Compound & Space group & System & Functional & Result \\
\hline
YPdAl5 & P4/mmm & on the lattice of YNiAl5 & r²SCAN & density of states within about 0.2 eV of the Fermi level 0.269 states/eV per atom \\
LaScNi2Ga2 & P-3m1 & - & GGA-PBEsol & elastic constant C33 116.5 GPa; elastic constant C44 6.29 GPa; Drude plasma energy (mean over directions) 3.577 eV; Drude plasma energy (in the basal plane) 3.726 eV; Drude plasma energy (along c) 3.258 eV; resistivity times mean free path, ρλ (mean over directions) 14.88 10⁻¹⁶ Ω m² \\
CdB2SiO6 & R-3 & at the lattice parameters of CdB2GeO6 & r2SCAN+rVV10 & computed smallest direct gap 4.684 eV \\
Sn2PtSe6 & P-3m1 & - & HISS & computed band gap 0.64 eV \\
In2BSb3 & P3m1 & - & GGA-PBEsol & formation energy 0.33 eV per atom \\
InO (indium(II) oxide) & Immm & - & GGA-PBEsol & computed band gap 0.59 eV \\
ZnGaSn & Fmmm & - & BEEF-vdW & formation energy 0.07 eV per atom \\
GaB2N2P & I-4m2 & - & mBJ & electron effective mass 0.49 electron masses \\